At the r2SCAN level, an O atom (bonded to 1 In and 2 Ga; 3.09 Å from the defect) at interstitial H (charge -1; as H on metal; nearest metals Ga at 1.6 Å, In at 2.5 Å, In at 2.8 Å, In at 3.0 Å and Ga at 3.2 Å) in amorphous ternary oxide containing indium and gallium in a mole ratio of 2 to 1 (remark: such values missed their lab check; a learned potential made the glass; usually not the lowest form at this charge) shows a ¹⁷O NMR quadrupolar coupling parameter C_Q of 4.51 MHz and an EFG asymmetry parameter η of 0.56.
At the r2SCAN+rVV10 level, one Kr atom in Al3O3N with an amorphous structure (at rest in the lowest-energy site of one cell, centered 1.05 Å from the nearest atom of the pristine glass, shortest contact Kr–Al 2.58 Å) (remark: a learned potential made the glass; bonds of the glass change) shows a guest harm. vib. freq. (highest, glass fixed) of 170 cm-1, a 2nd highest harmonic normal-mode frequency of the gas species with the glass network fixed of 130 cm-1 and a 3rd highest harmonic frequency from the guest-only partial Hessian of 90 cm-1.